When dissociative electron attachment to gas-phase PbOCl yielding O⁻ and PbCl is calculated with r²SCAN-D4//ωB97X-D3(BJ) (remark: not checked against measurements), the thermochemical threshold energy at 0 K is 1.36 eV. We ran PBE0-D3(BJ)//ωB97X-D3(BJ) on the gas-phase dissociative ionization e⁻ + SiH2(OH2) → SiH2 + H2O⁺ + 2 e⁻ (remark: not checked against measurements) and found that its thermochemical threshold energy at 0 K is 13.05 eV. When the gas-phase dissociative ionization e⁻ + GeH3(tBu) → GeH3 + tBu⁺ + 2 e⁻ is calculated with r²SCAN-D4//ωB97X-D3(BJ) (remark: not checked against measurements), the thermochemical threshold energy at 0 K is 9.41 eV. When H⁺ fragment ion production via e⁻ + CH₂ClCH₂Cl → CH₂ClCHCl + H⁺ + 2e⁻ in the gas phase (parent molecule: 1,2-dichloroethane) is calculated with ωB97M-V//ωB97X-D3(BJ), the thermochemical threshold energy at 0 K is 17.55 eV. We ran CCSD(T)//ωB97X-D3(BJ) on Cl⁻ formation via the gas-phase ion-pair process SCl + e → Cl⁻ + S⁺ + e (remark: not checked against measurements) and found that its thermochemical threshold energy at 0 K is 9.52 eV. We ran CCSD(T)//ωB97X-D3(BJ) on the gas-phase dissociative ionization e⁻ + AlH3(SMe2) → AlH3⁺ + Me2S + 2 e⁻ (remark: not checked against measurements) and found that its thermochemical threshold energy at 0 K is 11.34 eV. When the gas-phase dissociative ionization e⁻ + MoPhF5 → MoPhF4 + F⁺ + 2 e⁻ is calculated with ωB97M-V//ωB97X-D3(BJ) (remark: not checked against measurements), the thermochemical threshold energy at 0 K is 20.32 eV. We ran r²SCAN-D4//ωB97X-D3(BJ) on the gas-phase dissociative ionization e⁻ + PH2Br → PH2⁺ + Br + 2 e⁻ (remark: not checked against measurements) and found that its thermochemical threshold energy at 0 K is 12.85 eV. We ran B2GP-PLYP-D3(BJ)//ωB97X-D3(BJ) on the gas-phase dissociative ionization e⁻ + IrF2(NH2) → IrF2⁺ + NH2 + 2 e⁻ (remark: not checked against measurements) and found that its thermochemical threshold energy at 0 K is 13.31 eV. When dissociative ionization of gaseous CF₃CF₂CHF₂ to C₂F₅⁺ + CHF₂ + 2e⁻ by electron impact (parent molecule: 1,1,1,2,2,3,3-heptafluoropropane) is calculated with PBE0-D3(BJ)//ωB97X-D3(BJ), the thermochemical threshold energy at 0 K is 12.95 eV. We ran CCSD(T)//ωB97X-D3(BJ) on H⁺ fragment ion production via e⁻ + GeH₃I → GeH₂I + H⁺ + 2e⁻ in the gas phase (remark: not checked against measurements) and found that its thermochemical threshold energy at 0 K is 17.07 eV. We ran PBE0-D3(BJ)//ωB97X-D3(BJ) on the gas-phase dissociative ionization e⁻ + ZrCp2Me → ZrCpMe + Cp⁺ + 2 e⁻ (remark: not checked against measurements) and found that its thermochemical threshold energy at 0 K is 12.83 eV. We ran ωB97M-V//ωB97X-D3(BJ) on the reaction B(CO)(g) + e⁻ → B⁻(g) + CO(g) (remark: not checked against measurements) and found that its thermochemical threshold energy at 0 K is 0.62 eV. We ran B2GP-PLYP-D3(BJ)//ωB97X-D3(BJ) on the gas-phase ion-pair formation e⁻ + Rh(CO)(NO) → Rh(CO)⁺ + NO⁻ + e⁻ (remark: not checked against measurements) and found that its thermochemical threshold energy at 0 K is 10.70 eV. When the gas-phase dissociative ionization e⁻ + Mo(CO)(PMe3) → Mo(PMe3) + CO⁺ + 2 e⁻ is calculated with PBE0-D3(BJ)//ωB97X-D3(BJ) (remark: not checked against measurements; a ground state's spin is unsure), the thermochemical threshold energy at 0 K is 15.72 eV. When the gas-phase dissociative ionization e⁻ + Rh(MeCp)(CO) → Rh(CO)⁺ + MeCp + 2 e⁻ is calculated with ωB97M-V//ωB97X-D3(BJ) (remark: not checked against measurements; a ground state's spin is unsure), the thermochemical threshold energy at 0 K is 10.51 eV. We ran r²SCAN-D4//ωB97X-D3(BJ) on dissociative electron attachment to gas-phase ZnCl(OSiH₃) yielding Cl⁻ and Zn(OSiH₃) (remark: not checked against measurements) and found that its thermochemical threshold energy at 0 K is 0.85 eV. We ran PBE0-D3(BJ)//ωB97X-D3(BJ) on the gas-phase dissociative electron attachment e⁻ + WCl2 → WCl + Cl⁻ (remark: not checked against measurements; a ground state's spin is unsure) and found that its thermochemical threshold energy at 0 K is 0.97 eV. When the gas-phase dissociative electron attachment e⁻ + CaMe → Ca + CH3⁻ is calculated with CCSD(T)//ωB97X-D3(BJ) (remark: not checked against measurements), the thermochemical threshold energy at 0 K is 1.34 eV. When the gas-phase dissociative electron attachment e⁻ + MoCl2(OEt) → MoCl(OEt)⁻ + Cl is calculated with B2GP-PLYP-D3(BJ)//ωB97X-D3(BJ) (remark: not checked against measurements), the thermochemical threshold energy at 0 K is 2.87 eV. When the Cl⁻ + GeCl(OH)⁺ ion-pair channel of gas-phase GeCl₂(OH) under electron impact is calculated with ωB97M-V//ωB97X-D3(BJ) (remark: not checked against measurements), the thermochemical threshold energy at 0 K is 8.18 eV. When the dissociative attachment process e + GeClBr₂ → Br + GeClBr⁻ in the gas phase is calculated with B2GP-PLYP-D3(BJ)//ωB97X-D3(BJ) (remark: not checked against measurements), the thermochemical threshold energy at 0 K is -0.06 eV. When Cl⁺ fragment ion production via e⁻ + Ti(SiCl₃)Cl₃ → Ti(SiCl₃)Cl₂ + Cl⁺ + 2e⁻ in the gas phase is calculated with r²SCAN-D4//ωB97X-D3(BJ) (remark: not checked against measurements), the thermochemical threshold energy at 0 K is 17.01 eV. We ran ωB97M-V//ωB97X-D3(BJ) on the gas-phase dissociative electron attachment e⁻ + CrOBr → CrBr + O⁻ (remark: not checked against measurements; unsure, as CCSD(T) disagrees) and found that its thermochemical threshold energy at 0 K is 3.11 eV.